Relaxed structures from a DFT study of the etch step (*F)(*NH)AlF2 → the surface without it + AlF3(g) (AlF3 leaving; once the site has reacted with 3 HF) on bare AlN(10-10)

They can include metastable forms, forms that only their symmetry keeps from distorting, and reference structures, such as a clean host or a free molecule. Many lattices were held, and may come from another functional. Learned potentials proposed many of the starting structures, and made any amorphous part.

A slab (48 Al, 2 F, 2 H and 48 N atoms), relaxed in r2SCAN+rVV10 with the first 48 atoms held:
100
Lattice="10.556 0 0 -4.6852 8.7729 0 0 0 22.5" pbc="T T F"
N 8.3 0.931 6.001
N 0.482 2.393 6
N 3.22 3.856 6
N 5.958 5.318 6
N -1.861 6.78 6
N 0.877 8.242 6
Al 1.306 0.851 6.201
Al 4.044 2.313 6.201
Al 6.782 3.775 6.202
Al -1.037 5.237 6.201
Al 1.701 6.699 6.201
Al 4.439 8.161 6.201
Al 6.656 0.716 6.763
N 3.024 0.928 6.84
Al -1.162 2.178 6.763
N 5.762 2.39 6.84
Al 1.576 3.64 6.763
N -2.057 3.853 6.84
Al 4.313 5.102 6.763
N 0.681 5.315 6.84
Al -3.505 6.564 6.763
N 3.419 6.777 6.84
Al -0.767 8.026 6.763
N -4.399 8.239 6.84
N 6.92 0.221 8.64
N -0.898 1.683 8.64
N 1.84 3.146 8.64
N 4.577 4.608 8.64
N -3.241 6.07 8.64
N -0.503 7.532 8.64
Al -0.009 0.019 8.68
Al 2.728 1.482 8.68
Al 5.466 2.944 8.681
Al -2.352 4.406 8.681
Al 0.386 5.868 8.68
Al 3.124 7.33 8.68
Al 5.277 0.003 9.512
N 1.644 0.218 9.535
Al 8.015 1.465 9.512
N 4.381 1.68 9.535
Al 0.197 2.927 9.512
N 7.119 3.143 9.536
Al 2.934 4.389 9.512
N -0.699 4.605 9.535
Al 5.673 5.851 9.512
N 2.039 6.067 9.535
Al -2.146 7.314 9.512
N 4.777 7.529 9.535
Al 1.368 0.737 11.328
N 8.278 0.944 11.323
Al 4.115 2.19 11.346
N 0.467 2.412 11.321
Al 6.84 3.657 11.341
N 3.216 3.873 11.322
Al -0.98 5.14 11.332
N 5.958 5.343 11.317
Al 1.762 6.593 11.347
N -1.864 6.808 11.317
Al 4.49 8.043 11.343
N 0.857 8.256 11.319
Al 6.615 0.73 12.217
N 2.995 0.943 12.204
Al 9.361 2.199 12.155
N 5.755 2.415 12.207
Al 1.563 3.68 12.153
N -2.051 3.88 12.223
Al 4.305 5.145 12.178
N 0.653 5.332 12.229
Al -3.506 6.608 12.181
N 3.406 6.802 12.22
Al -0.777 8.056 12.234
N -4.406 8.275 12.216
N 6.905 0.196 14.017
Al 2.805 1.451 14.022
N 9.662 1.659 14.018
N 1.843 3.101 13.988
Al 8.139 4.387 14.033
N 4.621 4.585 13.997
N -3.227 6.075 13.984
N -0.506 7.546 14.035
Al 5.837 8.733 14.038
Al 5.483 2.891 14.088
Al 0.445 5.937 14.055
Al 3.12 7.308 14.125
Al 0.147 3.02 14.575
Al 2.915 4.457 14.641
Al 7.921 1.553 14.666
Al 5.624 5.97 14.655
N 4.366 1.696 14.834
N 7.141 3.126 14.849
N 2.074 5.983 14.82
N 1.648 0.2 14.857
N -0.695 4.601 14.868
Al -2.135 7.307 14.902
N 4.79 7.514 14.859
Al 5.23 0.098 14.98
H 1.539 0.434 15.848
H -0.864 4.903 15.832
F -2.025 6.734 16.475
F 0.919 8.38 16.532

A slab (48 Al, 2 F, 2 H and 48 N atoms), relaxed in r2SCAN+rVV10 with the first 48 atoms held:
100
Lattice="10.556 0 0 -4.6852 8.7729 0 0 0 22.5" pbc="T T F"
N 8.3 0.931 6.001
N 0.482 2.393 6
N 3.22 3.856 6
N 5.958 5.318 6
N -1.861 6.78 6
N 0.877 8.242 6
Al 1.306 0.851 6.201
Al 4.044 2.313 6.201
Al 6.782 3.775 6.202
Al -1.037 5.237 6.201
Al 1.701 6.699 6.201
Al 4.439 8.161 6.201
Al 6.656 0.716 6.763
N 3.024 0.928 6.84
Al -1.162 2.178 6.763
N 5.762 2.39 6.84
Al 1.576 3.64 6.763
N -2.057 3.853 6.84
Al 4.313 5.102 6.763
N 0.681 5.315 6.84
Al -3.505 6.564 6.763
N 3.419 6.777 6.84
Al -0.767 8.026 6.763
N -4.399 8.239 6.84
N 6.92 0.221 8.64
N -0.898 1.683 8.64
N 1.84 3.146 8.64
N 4.577 4.608 8.64
N -3.241 6.07 8.64
N -0.503 7.532 8.64
Al -0.009 0.019 8.68
Al 2.728 1.482 8.68
Al 5.466 2.944 8.681
Al -2.352 4.406 8.681
Al 0.386 5.868 8.68
Al 3.124 7.33 8.68
Al 5.277 0.003 9.512
N 1.644 0.218 9.535
Al 8.015 1.465 9.512
N 4.381 1.68 9.535
Al 0.197 2.927 9.512
N 7.119 3.143 9.536
Al 2.934 4.389 9.512
N -0.699 4.605 9.535
Al 5.673 5.851 9.512
N 2.039 6.067 9.535
Al -2.146 7.314 9.512
N 4.777 7.529 9.535
Al 1.363 0.725 11.335
N 8.279 0.944 11.32
Al 4.101 2.204 11.349
N 0.464 2.398 11.306
N 3.215 3.886 11.341
Al -0.972 5.123 11.35
N 5.948 5.346 11.331
Al 1.762 6.59 11.326
N -1.863 6.793 11.31
Al 4.504 8.047 11.33
N 0.863 8.265 11.316
Al 6.839 3.671 11.351
Al 1.539 3.672 12.135
Al 6.607 0.783 12.163
N 3.005 0.92 12.208
Al 9.363 2.207 12.164
N 5.729 2.446 12.232
N -2.061 3.87 12.209
N 0.685 5.349 12.224
Al -3.504 6.593 12.187
N 3.406 6.812 12.186
Al -0.779 8.026 12.197
N -4.407 8.253 12.227
Al 4.324 5.152 12.252
N 1.782 3.021 13.948
N 6.875 0.217 13.984
Al 2.758 1.418 14.017
N 9.669 1.617 13.992
N -3.102 6.085 13.962
Al 3.089 7.364 13.967
N -0.458 7.514 14.024
Al 5.487 2.973 14.149
Al -2.32 4.365 14.095
N 4.552 4.617 14.096
Al 0.462 5.851 14.118
Al 5.831 8.687 14.057
H 6.534 6.017 14.395
Al 0.084 3.029 14.602
Al 2.82 4.331 14.573
Al 5.179 0.161 14.659
Al 7.957 1.542 14.655
N 7.165 3.097 14.839
N -0.653 4.594 14.817
N 2.2 5.982 14.849
N 1.652 0.149 14.859
N 4.344 1.703 14.851
N 4.668 7.6 14.89
Al -2.071 7.282 14.963
Al 4.498 5.952 15.492
H 1.551 0.39 15.849
F -1.862 7.031 16.592
F 4.561 5.222 16.969

A slab (48 Al, 2 F, 2 H and 48 N atoms), relaxed in r2SCAN+rVV10 with the first 48 atoms held:
100
Lattice="10.556 0 0 -4.6852 8.7729 0 0 0 22.5" pbc="T T F"
N 8.3 0.931 6.001
N 0.482 2.393 6
N 3.22 3.856 6
N 5.958 5.318 6
N -1.861 6.78 6
N 0.877 8.242 6
Al 1.306 0.851 6.201
Al 4.044 2.313 6.201
Al 6.782 3.775 6.202
Al -1.037 5.237 6.201
Al 1.701 6.699 6.201
Al 4.439 8.161 6.201
Al 6.656 0.716 6.763
N 3.024 0.928 6.84
Al -1.162 2.178 6.763
N 5.762 2.39 6.84
Al 1.576 3.64 6.763
N -2.057 3.853 6.84
Al 4.313 5.102 6.763
N 0.681 5.315 6.84
Al -3.505 6.564 6.763
N 3.419 6.777 6.84
Al -0.767 8.026 6.763
N -4.399 8.239 6.84
N 6.92 0.221 8.64
N -0.898 1.683 8.64
N 1.84 3.146 8.64
N 4.577 4.608 8.64
N -3.241 6.07 8.64
N -0.503 7.532 8.64
Al -0.009 0.019 8.68
Al 2.728 1.482 8.68
Al 5.466 2.944 8.681
Al -2.352 4.406 8.681
Al 0.386 5.868 8.68
Al 3.124 7.33 8.68
Al 5.277 0.003 9.512
N 1.644 0.218 9.535
Al 8.015 1.465 9.512
N 4.381 1.68 9.535
Al 0.197 2.927 9.512
N 7.119 3.143 9.536
Al 2.934 4.389 9.512
N -0.699 4.605 9.535
Al 5.673 5.851 9.512
N 2.039 6.067 9.535
Al -2.146 7.314 9.512
N 4.777 7.529 9.535
Al 1.37 0.754 11.325
N 8.272 0.942 11.342
Al 4.116 2.194 11.348
N 0.471 2.414 11.319
Al 6.852 3.646 11.336
N 3.221 3.876 11.332
Al -0.977 5.12 11.345
N 5.946 5.338 11.307
Al 1.762 6.595 11.348
N -1.865 6.797 11.294
Al 4.49 8.049 11.347
N 0.856 8.264 11.327
Al -3.51 6.648 12.112
Al 6.607 0.734 12.234
N 2.997 0.944 12.207
Al 9.372 2.203 12.175
N 5.752 2.423 12.226
Al 1.559 3.684 12.164
N -2.057 3.861 12.219
Al 4.3 5.147 12.202
N 0.672 5.338 12.203
N 3.41 6.81 12.234
Al -0.799 8.04 12.209
N -4.4 8.286 12.219
H 6.628 5.116 13.309
N 7.151 5.844 13.823
Al 2.804 1.473 14.02
N -0.859 1.64 14.031
N 1.852 3.102 14.001
N -0.541 7.495 13.968
N 6.883 0.172 14.088
Al 5.495 2.895 14.116
Al -2.288 4.333 14.127
N 4.604 4.601 14.069
Al 0.402 5.864 14.064
Al 3.133 7.297 14.121
Al 5.88 8.726 14.053
Al 0.134 3.07 14.615
Al 7.958 1.535 14.679
Al 2.873 4.487 14.66
N 4.385 1.674 14.835
N 2.048 6.028 14.847
Al 5.604 5.989 14.818
Al 5.153 0.053 14.869
N 1.704 0.18 14.901
N 7.157 3.092 14.862
N -0.665 4.608 14.854
N 4.79 7.549 14.899
Al -1.815 7.514 15.325
H 1.454 0.518 15.838
F -2.758 6.544 16.334
F -0.442 8.129 16.372

A slab (48 Al, 3 F, 3 H and 48 N atoms), relaxed in r2SCAN+rVV10 with the first 48 atoms held:
102
Lattice="10.556 0 0 -4.6852 8.7729 0 0 0 22.5" pbc="T T F"
N 8.3 0.931 6.001
N 0.482 2.393 6
N 3.22 3.856 6
N 5.958 5.318 6
N -1.861 6.78 6
N 0.877 8.242 6
Al 1.306 0.851 6.201
Al 4.044 2.313 6.201
Al 6.782 3.775 6.202
Al -1.037 5.237 6.201
Al 1.701 6.699 6.201
Al 4.439 8.161 6.201
Al 6.656 0.716 6.763
N 3.024 0.928 6.84
Al -1.162 2.178 6.763
N 5.762 2.39 6.84
Al 1.576 3.64 6.763
N -2.057 3.853 6.84
Al 4.313 5.102 6.763
N 0.681 5.315 6.84
Al -3.505 6.564 6.763
N 3.419 6.777 6.84
Al -0.767 8.026 6.763
N -4.399 8.239 6.84
N 6.92 0.221 8.64
N -0.898 1.683 8.64
N 1.84 3.146 8.64
N 4.577 4.608 8.64
N -3.241 6.07 8.64
N -0.503 7.532 8.64
Al -0.009 0.019 8.68
Al 2.728 1.482 8.68
Al 5.466 2.944 8.681
Al -2.352 4.406 8.681
Al 0.386 5.868 8.68
Al 3.124 7.33 8.68
Al 5.277 0.003 9.512
N 1.644 0.218 9.535
Al 8.015 1.465 9.512
N 4.381 1.68 9.535
Al 0.197 2.927 9.512
N 7.119 3.143 9.536
Al 2.934 4.389 9.512
N -0.699 4.605 9.535
Al 5.673 5.851 9.512
N 2.039 6.067 9.535
Al -2.146 7.314 9.512
N 4.777 7.529 9.535
Al 1.369 0.72 11.338
N 8.273 0.95 11.316
Al 4.097 2.206 11.34
N 0.463 2.391 11.307
Al 6.842 3.67 11.347
N 3.208 3.885 11.34
N 5.951 5.344 11.328
Al 1.76 6.595 11.324
N -1.859 6.804 11.319
Al 4.504 8.057 11.326
N 0.859 8.264 11.31
Al -0.975 5.129 11.353
Al 1.527 3.671 12.126
Al 6.597 0.773 12.172
N 3.021 0.923 12.225
Al 9.358 2.202 12.171
N 5.715 2.444 12.232
N -2.062 3.869 12.21
Al 4.324 5.161 12.24
N 0.685 5.352 12.229
Al -3.503 6.593 12.191
N 3.409 6.816 12.171
Al -0.757 8.022 12.236
N -4.406 8.257 12.23
N 6.86 0.235 13.949
Al 3.087 7.402 13.939
Al 2.733 1.392 14.003
N 9.664 1.615 14.002
N 1.781 3.004 13.953
N -3.114 6.079 13.959
Al 5.523 3 14.087
Al -2.32 4.367 14.101
N 4.537 4.603 14.078
Al 0.454 5.877 14.13
N -0.456 7.542 14.056
Al 5.826 8.682 14.064
H 6.532 6.02 14.416
Al 2.795 4.36 14.497
Al 0.078 3.027 14.609
Al 7.943 1.522 14.668
N 7.163 3.092 14.838
N -0.648 4.598 14.814
N 2.218 6.002 14.821
Al 5.292 0.029 14.942
N 1.652 0.145 14.874
N 4.363 1.691 14.871
N 4.661 7.593 14.885
Al -2.072 7.261 14.973
Al 4.388 5.961 15.497
H 1.522 0.358 15.867
H 4.264 1.936 15.862
F 0.991 8.571 16.543
F -2.011 6.964 16.602
F 4.436 5.119 16.92

A slab (48 Al, 3 F, 3 H and 48 N atoms), relaxed in r2SCAN+rVV10 with the first 48 atoms held:
102
Lattice="10.556 0 0 -4.6852 8.7729 0 0 0 25" pbc="T T F"
N 8.3 0.931 6.001
N 0.482 2.393 6
N 3.22 3.856 6
N 5.958 5.318 6
N -1.861 6.78 6
N 0.877 8.242 6
Al 1.306 0.851 6.201
Al 4.044 2.313 6.201
Al 6.782 3.775 6.202
Al -1.037 5.237 6.201
Al 1.701 6.699 6.201
Al 4.439 8.161 6.201
Al 6.656 0.716 6.763
N 3.024 0.928 6.84
Al -1.162 2.178 6.763
N 5.762 2.39 6.84
Al 1.576 3.64 6.763
N -2.057 3.853 6.84
Al 4.313 5.102 6.763
N 0.681 5.315 6.84
Al -3.505 6.564 6.763
N 3.419 6.777 6.84
Al -0.767 8.026 6.763
N -4.399 8.239 6.84
N 6.92 0.221 8.64
N -0.898 1.683 8.64
N 1.84 3.146 8.64
N 4.577 4.608 8.64
N -3.241 6.07 8.64
N -0.503 7.532 8.64
Al -0.009 0.019 8.68
Al 2.728 1.482 8.68
Al 5.466 2.944 8.681
Al -2.352 4.406 8.681
Al 0.386 5.868 8.68
Al 3.124 7.33 8.68
Al 5.277 0.003 9.512
N 1.644 0.218 9.535
Al 8.015 1.465 9.512
N 4.381 1.68 9.535
Al 0.197 2.927 9.512
N 7.119 3.143 9.536
Al 2.934 4.389 9.512
N -0.699 4.605 9.535
Al 5.673 5.851 9.512
N 2.039 6.067 9.535
Al -2.146 7.314 9.512
N 4.777 7.529 9.535
Al 1.368 0.753 11.33
N 8.282 0.943 11.326
N 0.478 2.417 11.319
Al 6.841 3.655 11.342
N 3.223 3.877 11.342
Al -0.976 5.116 11.348
N 5.94 5.34 11.308
Al 1.765 6.583 11.345
N -1.864 6.797 11.301
Al 4.493 8.042 11.342
N 0.864 8.264 11.319
Al 4.108 2.199 11.359
Al -3.512 6.634 12.137
Al 6.623 0.753 12.196
N 2.992 0.936 12.24
Al 9.368 2.217 12.161
N 5.739 2.426 12.244
Al 1.567 3.677 12.178
N 8.489 3.866 12.209
Al 4.31 5.144 12.232
N 0.675 5.332 12.21
N 3.409 6.799 12.216
Al -0.793 8.051 12.161
N -4.396 8.283 12.209
H 6.558 5.134 13.367
N 7.135 5.849 13.834
N -0.438 7.518 13.937
N 6.911 0.18 14.021
N -0.872 1.659 13.989
N 1.866 3.083 14.028
Al 5.82 8.74 14.019
Al 2.779 1.417 14.083
Al -2.307 4.349 14.126
N 4.616 4.61 14.126
Al 0.412 5.831 14.088
Al 3.135 7.286 14.085
Al 5.486 2.903 14.158
H -1.299 7.384 14.466
Al 0.126 3.067 14.602
Al 5.219 0.091 14.73
Al 7.972 1.534 14.665
Al 2.878 4.489 14.685
N -0.674 4.594 14.837
N 2.051 6.034 14.845
N 4.75 7.57 14.849
N 4.38 1.635 14.896
N 7.159 3.079 14.868
Al 5.638 6.028 14.947
N 1.542 0.273 15.043
H 1.192 0.981 15.708
F 6.672 6.356 16.43
Al -2.932 7.867 16.524
F -1.329 7.421 16.623
F -3.562 8.71 17.8

A slab (48 Al, 3 F, 3 H and 48 N atoms), relaxed in r2SCAN+rVV10 with the first 48 atoms held:
102
Lattice="10.556 0 0 -4.6852 8.7729 0 0 0 25" pbc="T T F"
N 8.3 0.93 6
N 0.48 2.39 6
N 3.22 3.86 6
N 5.96 5.32 6
N -1.86 6.78 6
N 0.88 8.24 6
Al 1.31 0.85 6.2
Al 4.04 2.31 6.2
Al 6.78 3.77 6.2
Al -1.04 5.24 6.2
Al 1.7 6.7 6.2
Al 4.44 8.16 6.2
Al 6.66 0.72 6.76
N 3.02 0.93 6.84
Al -1.16 2.18 6.76
N 5.76 2.39 6.84
Al 1.58 3.64 6.76
N 8.496 3.85 6.84
Al 4.31 5.1 6.76
N 0.68 5.31 6.84
Al -3.5 6.56 6.76
N 3.42 6.78 6.84
Al -0.77 8.03 6.76
N -4.4 8.24 6.84
N 6.92 0.22 8.64
N 9.656 1.68 8.64
N 1.84 3.15 8.64
N 4.58 4.61 8.64
N -3.24 6.07 8.64
N -0.5 7.53 8.64
Al -0.01 0.02 8.68
Al 2.73 1.48 8.68
Al 5.47 2.94 8.68
Al -2.35 4.41 8.68
Al 0.39 5.87 8.68
Al 3.12 7.33 8.68
Al 5.28 0 9.51
N 1.64 0.22 9.53
Al 8.01 1.47 9.51
N 4.38 1.68 9.54
Al 0.2 2.93 9.51
N 7.12 3.14 9.54
Al 2.93 4.39 9.51
N -0.7 4.6 9.54
Al 5.67 5.85 9.51
N 2.04 6.07 9.53
Al -2.15 7.31 9.51
N 4.78 7.53 9.53
Al 1.369 0.745 11.326
N 8.285 0.944 11.32
N 0.483 2.417 11.318
Al 6.831 3.66 11.343
N 3.222 3.881 11.343
Al -0.977 5.121 11.345
N 5.941 5.335 11.314
Al 1.765 6.585 11.34
N -1.869 6.8 11.313
Al 4.49 8.038 11.328
N 0.858 8.263 11.328
Al 4.105 2.2 11.357
Al 6.629 0.757 12.186
N 2.994 0.945 12.241
Al -1.184 2.221 12.151
N 5.738 2.423 12.235
Al 1.564 3.684 12.18
N 8.482 3.863 12.186
Al 4.32 5.147 12.231
N 0.673 5.339 12.205
Al 7.03 6.594 12.155
N 3.405 6.798 12.205
Al -0.798 8.054 12.183
N -4.405 8.268 12.177
N 7.263 5.959 13.909
N 6.934 0.196 14.009
N -0.868 1.683 13.986
N 1.857 3.117 14.039
N -0.39 7.533 13.983
Al 5.789 8.765 13.966
Al 2.768 1.475 14.08
Al 5.494 2.932 14.131
Al 8.208 4.321 14.057
N 4.64 4.631 14.103
Al 0.432 5.822 14.08
Al 3.135 7.289 14.073
H -2.636 8.182 14.275
H -2.598 6.477 14.436
Al 0.12 3.081 14.636
Al 5.252 0.153 14.709
Al 7.982 1.545 14.665
Al 2.906 4.501 14.687
H -1.111 7.418 14.694
N 1.601 0.149 14.817
N -0.71 4.609 14.796
N 2.064 6.034 14.848
N 4.758 7.574 14.805
N 4.377 1.675 14.881
N 7.152 3.078 14.863
Al 5.665 6.032 14.891
F 6.597 6.496 16.441
Al -3.155 8.111 16.518
F -1.564 7.646 16.764
F 0.753 0.319 17.592

A slab (48 Al, 3 F, 3 H and 48 N atoms), relaxed in r2SCAN+rVV10 with the first 48 atoms held:
102
Lattice="10.556 0 0 -4.6852 8.7729 0 0 0 25" pbc="T T F"
N 8.3 0.93 6
N 0.48 2.39 6
N 3.22 3.86 6
N 5.96 5.32 6
N -1.86 6.78 6
N 0.88 8.24 6
Al 1.31 0.85 6.2
Al 4.04 2.31 6.2
Al 6.78 3.77 6.2
Al -1.04 5.24 6.2
Al 1.7 6.7 6.2
Al 4.44 8.16 6.2
Al 6.66 0.72 6.76
N 3.02 0.93 6.84
Al -1.16 2.18 6.76
N 5.76 2.39 6.84
Al 1.58 3.64 6.76
N 8.496 3.85 6.84
Al 4.31 5.1 6.76
N 0.68 5.31 6.84
Al -3.5 6.56 6.76
N 3.42 6.78 6.84
Al -0.77 8.03 6.76
N -4.4 8.24 6.84
N 6.92 0.22 8.64
N 9.656 1.68 8.64
N 1.84 3.15 8.64
N 4.58 4.61 8.64
N -3.24 6.07 8.64
N -0.5 7.53 8.64
Al -0.01 0.02 8.68
Al 2.73 1.48 8.68
Al 5.47 2.94 8.68
Al -2.35 4.41 8.68
Al 0.39 5.87 8.68
Al 3.12 7.33 8.68
Al 5.28 0 9.51
N 1.64 0.22 9.53
Al 8.01 1.47 9.51
N 4.38 1.68 9.54
Al 0.2 2.93 9.51
N 7.12 3.14 9.54
Al 2.93 4.39 9.51
N -0.7 4.6 9.54
Al 5.67 5.85 9.51
N 2.04 6.07 9.53
Al -2.15 7.31 9.51
N 4.78 7.53 9.53
Al 1.366 0.747 11.329
N 8.286 0.943 11.318
N 0.48 2.418 11.318
Al 6.83 3.66 11.344
N 3.222 3.878 11.339
Al -0.976 5.121 11.344
N 5.941 5.336 11.311
Al 1.766 6.585 11.342
N -1.87 6.797 11.306
Al 4.497 8.041 11.336
N 0.86 8.263 11.323
Al 4.103 2.196 11.359
Al -3.526 6.6 12.147
Al 6.63 0.752 12.183
N 2.987 0.937 12.248
Al 9.368 2.22 12.15
N 5.738 2.417 12.233
Al 1.567 3.681 12.177
N 8.48 3.868 12.191
Al 4.318 5.145 12.225
N 0.674 5.338 12.206
N 3.409 6.8 12.207
Al -0.8 8.051 12.172
N -4.395 8.276 12.204
N 7.264 5.999 13.901
N 6.943 0.197 14.009
N -0.87 1.671 13.98
N 1.865 3.093 14.031
N -0.403 7.546 13.959
Al 5.816 8.747 14.008
Al 2.773 1.424 14.09
Al 5.488 2.921 14.125
Al 8.207 4.359 14.064
N 4.63 4.616 14.089
Al 0.418 5.837 14.084
Al 3.147 7.288 14.077
H -2.643 6.638 14.35
Al 0.114 3.089 14.589
H -1.181 7.484 14.614
Al 5.26 0.137 14.705
Al 7.977 1.565 14.651
Al 2.894 4.495 14.673
N 7.147 3.101 14.849
N -0.707 4.61 14.792
N 2.06 6.034 14.838
N 4.77 7.55 14.822
N 4.384 1.657 14.885
Al 5.659 5.999 14.876
N 1.524 0.29 15.061
H 1.185 1.018 15.708
F 6.588 6.331 16.442
F -1.467 7.362 16.616
Al -3.056 7.867 16.552
F -3.681 8.718 17.822

A slab (48 Al, 3 F, 3 H and 48 N atoms), relaxed in r2SCAN+rVV10 with the first 48 atoms held:
102
Lattice="10.556 0 0 -4.6852 8.7729 0 0 0 25" pbc="T T F"
N 8.3 0.93 6
N 0.48 2.39 6
N 3.22 3.86 6
N 5.96 5.32 6
N -1.86 6.78 6
N 0.88 8.24 6
Al 1.31 0.85 6.2
Al 4.04 2.31 6.2
Al 6.78 3.77 6.2
Al -1.04 5.24 6.2
Al 1.7 6.7 6.2
Al 4.44 8.16 6.2
Al 6.66 0.72 6.76
N 3.02 0.93 6.84
Al -1.16 2.18 6.76
N 5.76 2.39 6.84
Al 1.58 3.64 6.76
N 8.496 3.85 6.84
Al 4.31 5.1 6.76
N 0.68 5.31 6.84
Al -3.5 6.56 6.76
N 3.42 6.78 6.84
Al -0.77 8.03 6.76
N -4.4 8.24 6.84
N 6.92 0.22 8.64
N 9.656 1.68 8.64
N 1.84 3.15 8.64
N 4.58 4.61 8.64
N -3.24 6.07 8.64
N -0.5 7.53 8.64
Al -0.01 0.02 8.68
Al 2.73 1.48 8.68
Al 5.47 2.94 8.68
Al -2.35 4.41 8.68
Al 0.39 5.87 8.68
Al 3.12 7.33 8.68
Al 5.28 0 9.51
N 1.64 0.22 9.53
Al 8.01 1.47 9.51
N 4.38 1.68 9.54
Al 0.2 2.93 9.51
N 7.12 3.14 9.54
Al 2.93 4.39 9.51
N -0.7 4.6 9.54
Al 5.67 5.85 9.51
N 2.04 6.07 9.53
Al -2.15 7.31 9.51
N 4.78 7.53 9.53
Al 1.372 0.754 11.312
N 8.286 0.946 11.309
N 0.476 2.42 11.309
Al 6.827 3.654 11.349
N 3.217 3.877 11.336
Al -0.971 5.125 11.346
N 5.941 5.33 11.314
Al 1.766 6.593 11.348
N -1.859 6.801 11.312
Al 4.485 8.045 11.311
N 0.866 8.275 11.34
Al 4.094 2.189 11.375
Al 9.351 2.24 12.149
N -4.387 8.24 12.129
Al 6.652 0.769 12.216
N 5.73 2.417 12.242
Al 1.558 3.681 12.176
N 8.473 3.89 12.191
Al 4.317 5.133 12.218
N 0.677 5.346 12.215
Al -3.505 6.57 12.155
N 3.421 6.805 12.223
Al -0.799 8.059 12.187
N 2.964 0.936 12.284
Al 10.536 0.014 13.842
N -0.87 1.673 13.908
N 7.265 5.987 13.936
N 6.964 0.219 14.041
N 1.856 3.129 14.017
N -0.404 7.531 13.995
Al 5.497 2.901 14.139
Al 8.215 4.327 14.087
N 4.618 4.608 14.08
Al 0.423 5.81 14.102
Al 3.125 7.312 14.066
Al 2.687 1.454 14.155
H -2.747 6.66 14.469
H -1.262 7.466 14.536
Al 0.126 3.029 14.63
Al 5.265 0.156 14.686
Al 2.889 4.501 14.672
N -0.689 4.573 14.819
N 4.815 7.581 14.788
Al 8.054 1.532 14.864
N 4.342 1.644 14.892
N 7.15 3.076 14.857
Al 5.665 5.929 14.876
N 2.074 6.052 14.857
N 1.323 0.36 15.123
H -2.734 8.496 15.623
F 8.849 0.854 16.347
Al 5.568 8.341 16.334
F 6.15 6.403 16.513
F -4.554 8.621 17.898

A slab (48 Al, 3 F, 3 H and 48 N atoms), relaxed in r2SCAN+rVV10 with the first 48 atoms held:
102
Lattice="10.556 0 0 -4.6852 8.7729 0 0 0 25" pbc="T T F"
N 8.3 0.93 6
N 0.48 2.39 6
N 3.22 3.86 6
N 5.96 5.32 6
N -1.86 6.78 6
N 0.88 8.24 6
Al 1.31 0.85 6.2
Al 4.04 2.31 6.2
Al 6.78 3.77 6.2
Al -1.04 5.24 6.2
Al 1.7 6.7 6.2
Al 4.44 8.16 6.2
Al 6.66 0.72 6.76
N 3.02 0.93 6.84
Al -1.16 2.18 6.76
N 5.76 2.39 6.84
Al 1.58 3.64 6.76
N 8.496 3.85 6.84
Al 4.31 5.1 6.76
N 0.68 5.31 6.84
Al -3.5 6.56 6.76
N 3.42 6.78 6.84
Al -0.77 8.03 6.76
N -4.4 8.24 6.84
N 6.92 0.22 8.64
N 9.656 1.68 8.64
N 1.84 3.15 8.64
N 4.58 4.61 8.64
N -3.24 6.07 8.64
N -0.5 7.53 8.64
Al -0.01 0.02 8.68
Al 2.73 1.48 8.68
Al 5.47 2.94 8.68
Al -2.35 4.41 8.68
Al 0.39 5.87 8.68
Al 3.12 7.33 8.68
Al 5.28 0 9.51
N 1.64 0.22 9.53
Al 8.01 1.47 9.51
N 4.38 1.68 9.54
Al 0.2 2.93 9.51
N 7.12 3.14 9.54
Al 2.93 4.39 9.51
N -0.7 4.6 9.54
Al 5.67 5.85 9.51
N 2.04 6.07 9.53
Al -2.15 7.31 9.51
N 4.78 7.53 9.53
Al 1.369 0.746 11.324
N 8.29 0.949 11.313
Al 4.102 2.197 11.349
N 0.459 2.413 11.326
Al 6.841 3.664 11.349
N 3.209 3.875 11.32
N 5.95 5.339 11.318
Al 1.756 6.589 11.334
N -1.876 6.794 11.325
Al 4.503 8.053 11.321
N 0.866 8.267 11.322
Al -0.976 5.122 11.356
Al 6.641 0.77 12.182
N 2.997 0.946 12.224
Al 9.344 2.223 12.193
N 5.74 2.423 12.219
Al 1.552 3.681 12.169
N 8.475 3.89 12.226
Al 4.312 5.124 12.183
N 0.676 5.349 12.223
Al 7.039 6.58 12.203
N 3.419 6.795 12.19
Al -0.796 8.056 12.174
N -4.395 8.256 12.187
Al 0.04 0.027 13.956
N 6.943 0.206 13.987
N 9.642 1.649 14.003
N 1.86 3.122 13.994
N 4.583 4.58 14.02
N 7.232 5.987 14.025
Al 3.098 7.305 13.984
N -0.419 7.53 13.982
Al 2.764 1.445 14.076
Al 5.504 2.905 14.104
Al 8.222 4.345 14.13
Al 0.405 5.825 14.117
H -2.861 6.768 14.503
H -1.314 7.601 14.478
Al 0.139 3.013 14.628
Al 2.87 4.496 14.639
Al 5.25 0.151 14.651
N 1.613 0.239 14.847
N -0.669 4.56 14.846
N 4.795 7.547 14.75
Al 7.971 1.513 14.856
N 4.386 1.666 14.869
N 7.135 3.092 14.879
Al 5.585 5.86 14.857
N 2.083 6.067 14.864
H 1.664 0.199 15.863
F 8.319 0.512 16.438
Al 4.786 7.886 16.513
F 5.271 6.068 16.667
F 5.75 8.447 17.722
